Simulation summary

Within r²SCAN shifted to the HSE06 gap, WBa2O5 [#62] is found to have a photon energy at which the direct absorption coefficient reaches 1 μm⁻¹ of 4.35 eV, a computed excess of the optical onset over the energy gap of 0.08 eV, a photon energy at which the direct absorption coefficient reaches 10 μm⁻¹ of 4.92 eV, a direct-transition absorption coefficient α(589 nm) of 0.00 per μm and an ideal solar cell efficiency η (thickness L = 0.5 μm, direct absorption) of 0.0 %.
C8H18Cl4N2O4Pt [#14] was studied in r²SCAN+rVV10 shifted to the HSE06 gap, where its photon energy at which the direct absorption coefficient reaches 1 μm⁻¹ equals 3.82 eV, its computed excess of the optical onset over the energy gap equals 0.09 eV, its photon energy at which the direct absorption coefficient reaches 10 μm⁻¹ equals 5.59 eV, its direct-transition absorption coefficient α(589 nm) equals 0.00 per μm and its ideal solar cell efficiency η (thickness L = 0.5 μm, direct absorption) equals 0.2 %.
Within r²SCAN+U shifted to the HSE06 gap, FeFrF3 [#12] is found to have a photon energy at which the direct absorption coefficient reaches 1 μm⁻¹ of 3.84 eV, a computed excess of the optical onset over the energy gap of 0.29 eV, a photon energy at which the direct absorption coefficient reaches 10 μm⁻¹ of 7.61 eV, a direct-transition absorption coefficient α(589 nm) of 0.00 per μm and an ideal solar cell efficiency η (thickness L = 0.5 μm, direct absorption) of 0.2 %.
Within r²SCAN shifted to the HSE06 gap, Mg3Na4H10 [#139] is found to have a photon energy at which the direct absorption coefficient reaches 1 μm⁻¹ of 4.83 eV, a computed excess of the optical onset over the energy gap of 0.80 eV, a photon energy at which the direct absorption coefficient reaches 10 μm⁻¹ of 5.80 eV, a direct-transition absorption coefficient α(589 nm) of 0.00 per μm and an ideal solar cell efficiency η (thickness L = 0.5 μm, direct absorption) of 0.0 %.
Within r²SCAN shifted to the HSE06 gap, Mo2AlLiO8 [#2] is found to have a photon energy at which the direct absorption coefficient reaches 1 μm⁻¹ of 5.23 eV, a computed excess of the optical onset over the energy gap of 0.08 eV, a photon energy at which the direct absorption coefficient reaches 10 μm⁻¹ of 5.33 eV, a direct-transition absorption coefficient α(589 nm) of 0.00 per μm and an ideal solar cell efficiency η (thickness L = 0.5 μm, direct absorption) of 0.0 %.
C6H6NO5P [Fdd2] was studied in r²SCAN+rVV10 shifted to the HSE06 gap, where its photon energy at which the direct absorption coefficient reaches 1 μm⁻¹ equals 4.74 eV, its computed excess of the optical onset over the energy gap equals 0.03 eV, its photon energy at which the direct absorption coefficient reaches 10 μm⁻¹ equals 4.98 eV, its direct-transition absorption coefficient α(589 nm) equals 0.00 per μm and its ideal solar cell efficiency η (thickness L = 0.5 μm, direct absorption) equals 0.0 %.
InF3 [#62] was studied in r²SCAN shifted to the HSE06 gap, where its photon energy at which the direct absorption coefficient reaches 1 μm⁻¹ equals 5.57 eV, its computed excess of the optical onset over the energy gap equals 0.05 eV, its photon energy at which the direct absorption coefficient reaches 10 μm⁻¹ equals 6.60 eV, its direct-transition absorption coefficient α(589 nm) equals 0.00 per μm and its ideal solar cell efficiency η (thickness L = 0.5 μm, direct absorption) equals 0.0 %.
Within r²SCAN+rVV10 shifted to the HSE06 gap, TlKB2Br8 [#148] is found to have a photon energy at which the direct absorption coefficient reaches 1 μm⁻¹ of 5.64 eV, a computed excess of the optical onset over the energy gap of 0.06 eV, a photon energy at which the direct absorption coefficient reaches 10 μm⁻¹ of 5.70 eV, a direct-transition absorption coefficient α(589 nm) of 0.00 per μm and an ideal solar cell efficiency η (thickness L = 0.5 μm, direct absorption) of 0.0 %.
K5FrCl6 [#12] was studied in r²SCAN+rVV10 shifted to the HSE06 gap, where its photon energy at which the direct absorption coefficient reaches 1 μm⁻¹ equals 6.31 eV, its computed excess of the optical onset over the energy gap equals 0.07 eV, its photon energy at which the direct absorption coefficient reaches 10 μm⁻¹ equals 7.07 eV, its direct-transition absorption coefficient α(589 nm) equals 0.00 per μm and its ideal solar cell efficiency η (thickness L = 0.5 μm, direct absorption) equals 0.0 %.
Within r²SCAN shifted to the HSE06 gap, MgGd2GeO6 [#148] is found to have a photon energy at which the direct absorption coefficient reaches 1 μm⁻¹ of 6.68 eV, a computed excess of the optical onset over the energy gap of 0.03 eV, a photon energy at which the direct absorption coefficient reaches 10 μm⁻¹ of 6.76 eV, a direct-transition absorption coefficient α(589 nm) of 0.00 per μm and an ideal solar cell efficiency η (thickness L = 0.5 μm, direct absorption) of 0.0 %.
VGaO3 [#11] was studied in r²SCAN+U shifted to the HSE06 gap, where its photon energy at which the direct absorption coefficient reaches 1 μm⁻¹ equals 3.52 eV, its computed excess of the optical onset over the energy gap equals 0.11 eV, its photon energy at which the direct absorption coefficient reaches 10 μm⁻¹ equals 5.38 eV, its direct-transition absorption coefficient α(589 nm) equals 0.00 per μm and its ideal solar cell efficiency η (thickness L = 0.5 μm, direct absorption) equals 1.0 %.
Within r²SCAN shifted to the HSE06 gap, LaScP2O8 [#164] is found to have a photon energy at which the direct absorption coefficient reaches 1 μm⁻¹ of 6.21 eV, a computed excess of the optical onset over the energy gap of 0.35 eV, a photon energy at which the direct absorption coefficient reaches 10 μm⁻¹ of 6.39 eV, a direct-transition absorption coefficient α(589 nm) of 0.00 per μm and an ideal solar cell efficiency η (thickness L = 0.5 μm, direct absorption) of 0.0 %.
Within r²SCAN+rVV10 shifted to the HSE06 gap, Ba4CaS5 [R-3m] is found to have a photon energy at which the direct absorption coefficient reaches 1 μm⁻¹ of 3.31 eV, a computed excess of the optical onset over the energy gap of 0.29 eV, a photon energy at which the direct absorption coefficient reaches 10 μm⁻¹ of 3.50 eV, a direct-transition absorption coefficient α(589 nm) of 0.00 per μm and an ideal solar cell efficiency η (thickness L = 0.5 μm, direct absorption) of 2.0 %.
Within r²SCAN+rVV10 shifted to the HSE06 gap, C12H36AlCl3O6S6 [#148] is found to have a photon energy at which the direct absorption coefficient reaches 1 μm⁻¹ of 5.63 eV, a computed excess of the optical onset over the energy gap of 0.17 eV, a photon energy at which the direct absorption coefficient reaches 10 μm⁻¹ of 6.51 eV, a direct-transition absorption coefficient α(589 nm) of 0.00 per μm and an ideal solar cell efficiency η (thickness L = 0.5 μm, direct absorption) of 0.0 %.
Ba2Cm(BO3)2Cl [#11] was studied in r²SCAN shifted to the HSE06 gap, where its photon energy at which the direct absorption coefficient reaches 1 μm⁻¹ equals 5.76 eV, its computed excess of the optical onset over the energy gap equals 0.63 eV, its photon energy at which the direct absorption coefficient reaches 10 μm⁻¹ equals 6.84 eV, its direct-transition absorption coefficient α(589 nm) equals 0.00 per μm and its ideal solar cell efficiency η (thickness L = 0.5 μm, direct absorption) equals 0.0 %.
Within r²SCAN+rVV10 shifted to the HSE06 gap, C7H15NO4 [#4] is found to have a photon energy at which the direct absorption coefficient reaches 1 μm⁻¹ of 7.24 eV, a computed excess of the optical onset over the energy gap of 0.02 eV, a photon energy at which the direct absorption coefficient reaches 10 μm⁻¹ of 7.90 eV, a direct-transition absorption coefficient α(589 nm) of 0.00 per μm and an ideal solar cell efficiency η (thickness L = 0.5 μm, direct absorption) of 0.0 %.